At the rVV10 level, the neutral antimony vacancy (V_Sb) in GaGeSb [P-3m1, no. 164] (24-atom simulation cell, with respect to the elemental phases) (remark: doubtful: it includes the strain energy of another functional's geometry) shows a defect formation enthalpy ΔH_f of 1.35 eV.
According to PET-OMat-S (machine-learned potential), the neutral magnesium vacancy (V_Mg) (site 3 of 3) in Sr-Mg-Ga compound SrMg6Ga2 [P4/mmm, no. 123] (36-atom simulation cell, with respect to the elemental phases) has a defect formation enthalpy ΔH_f of 1.04 eV.